Calculated properties

When a (110) superlattice of rutile TiO2 and GeO2 (2 and 1 cation planes in turn, stress-free) is calculated with r2SCAN+rVV10 (remark: not checked against measurements), the E − [0.667 E(rutile TiO2) + 0.333 E(rutile GeO2)] is 31.7 meV per formula unit.